Computed values

[r²SCAN] CdHgZnSe3 (space group P3m1), neutral Hg vacancy (site 1 of 2), 36-atom cell: mean outward relaxation of the nearest neighbours around the defect = -0.277 Å, largest displacement magnitude among host-lattice atoms = 0.296 Å
[r²SCAN] TaW5 (space group C2/m, monoclinic), neutral antisite Ta on the W sublattice (site 1 of 3), supercell of 36 atoms: mean outward relaxation of the nearest neighbours around the defect = 0.019 Å, largest displacement magnitude among host-lattice atoms = 0.020 Å
[r²SCAN] In7P6Sb (space group P1, triclinic), neutral P monovacancy (site 1 of 6), supercell of 28 atoms: mean outward relaxation of the nearest neighbours around the defect = -0.258 Å, largest displacement magnitude among host-lattice atoms = 0.405 Å
[r²SCAN] Ti3InO (space group Cmcm, orthorhombic), neutral Ti monovacancy (15-fold site), supercell of 30 atoms: mean outward relaxation of the nearest neighbours around the defect = 0.087 Å, largest displacement magnitude among host-lattice atoms = 0.093 Å
[r²SCAN] MgFeIr2 (space group Fm-3m, cubic), neutral Fe monovacancy, supercell of 32 atoms: mean outward relaxation of the nearest neighbours around the defect = 0.006 Å, largest displacement magnitude among host-lattice atoms = 0.033 Å
[r²SCAN] Cd4SnS5 (space group I4/mmm, tetragonal), neutral S monovacancy (next to 2 Cd and 4 Sn), supercell of 50 atoms: mean outward relaxation of the nearest neighbours around the defect = -0.084 Å, largest displacement magnitude among host-lattice atoms = 0.234 Å
[r²SCAN] MnPbTeO6 (space group P312, trigonal), neutral O monovacancy, supercell of 27 atoms (remark: not the ground state): mean outward relaxation of the nearest neighbours around the defect = -0.023 Å, largest displacement magnitude among host-lattice atoms = 0.255 Å
[r²SCAN] Sc4ZrCu (space group P4/mmm), neutral Sc-on-Cu antisite, 24-atom cell: mean outward relaxation of the nearest neighbours around the defect = 0.164 Å, largest displacement magnitude among host-lattice atoms = 0.169 Å
[r²SCAN] Ag7Sn (space group Fm-3m, cubic), neutral antisite Ag on the Sn sublattice, supercell of 32 atoms: mean outward relaxation of the nearest neighbours around the defect = -0.032 Å, largest displacement magnitude among host-lattice atoms = 0.032 Å
[r²SCAN] Sn8Si7C (space group P1, triclinic), neutral Si monovacancy (site 3 of 7), supercell of 32 atoms: mean outward relaxation of the nearest neighbours around the defect = -0.389 Å, largest displacement magnitude among host-lattice atoms = 0.691 Å
[r²SCAN] MgRhCu2 (space group P4/mmm, tetragonal), neutral Mg monovacancy, supercell of 32 atoms: mean outward relaxation of the nearest neighbours around the defect = -0.064 Å, largest displacement magnitude among host-lattice atoms = 0.073 Å
[r²SCAN] Yb2RuH6 (space group Fm-3m, cubic), neutral Yb monovacancy, supercell of 36 atoms: mean outward relaxation of the nearest neighbours around the defect = 0.138 Å, largest displacement magnitude among host-lattice atoms = 0.142 Å
[r²SCAN] SrCaY4S8 (space group R3m, rhombohedral), neutral antisite Sr on the Y sublattice (6-fold site), supercell of 28 atoms: mean outward relaxation of the nearest neighbours around the defect = 0.157 Å, largest displacement magnitude among host-lattice atoms = 0.185 Å
[HSE06] LiScC2O6 (space group R-3, rhombohedral), neutral C monovacancy, supercell of 30 atoms: mean outward relaxation of the nearest neighbours around the defect = -0.172 Å, largest displacement magnitude among host-lattice atoms = 0.862 Å
[r²SCAN] La3YGa4 (space group P4/mmm, tetragonal), neutral antisite La on the Y sublattice, supercell of 32 atoms: mean outward relaxation of the nearest neighbours around the defect = 0.132 Å, largest displacement magnitude among host-lattice atoms = 0.185 Å
[HSE06] MgCdZnO3 (space group C2/m, monoclinic), neutral antisite Zn on the Cd sublattice, supercell of 36 atoms: mean outward relaxation of the nearest neighbours around the defect = -0.103 Å, largest displacement magnitude among host-lattice atoms = 0.152 Å